Calculated properties

single Ni atom on defective monolayer h-BN (divacancy, free-standing)
functional: r2SCAN+rVV10
remark: not checked against measurements; leaving the opening costs more
barrier to pass through the sheet from where it lands: 0.30 eV